Simulation summary

Within r2SCAN+rVV10, K₃Ce₂PaTe₆ (C2/m) is found to have a K 3p PDOS per atom integrated over occupied states of 6.0, a centroid of the occupied K 3p PDOS (EF = 0) of -15.32 eV, a Ce 5d PDOS per atom integrated over occupied states of 1.8, a Ce 4f PDOS per atom integrated over occupied states of 1.3, a centroid of the occupied Ce 4f PDOS (EF = 0) of -0.90 eV and a Pa 6d PDOS per atom integrated over occupied states of 2.3.
Within DFT (r2SCAN), Sc₂CoPd (P4/mmm) is found to have a net magnetization of 0.18 μ_B/atom.
Within DFT (r2SCAN), PdAs₂O₆ (Pmna) is found to have a pressure derivative of the band gap of 58.8 meV/GPa, a calculated V(dE_g/dV) of -1.14 eV, a calculated derivative of the smallest direct gap with respect to ln V of -1.53 eV and an incompressibility K of 19.4 GPa.
Within DFT (r2SCAN), PdSc₆S₄ (Cmcm) is found to have an absorption cross section per unit volume of a small sphere in water from 400 to 700 nm of 31 μm²/μm³ and an absorption cross section per unit volume of a small sphere in water from 700 to 1350 nm of 6.7 μm²/μm³.
Within r2SCAN+rVV10, BaAu₂InS₄ (I222) is found to have a volume per atom of 24.1 Å^3/atom.
Within r2SCAN+rVV10, C4H14Al2N2O10P2 (P21/c) is found to have a G-modulus of 25.0 GPa, a modulus of elasticity of 61.3 GPa, a Poisson's coefficient ν of 0.22, a mass per unit volume of 2.17 g/cc, an incompressibility K of 29.3 GPa and a Ranganathan–Ostoja-Starzewski anisotropy index of 1.7.
Within r2SCAN+rVV10, C₁₆H₂₀N₄O₄ (P-1) is found to have an E_hull of 172 meV/atom, a crystal binding energy relative to isolated atoms of 4.82 eV per atom and a mass per unit volume of 1.39 g/cc.
CaV₄O₈ (C2/m) was studied in r2SCAN+U, where its volume per atom equals 12.7 Å^3/atom.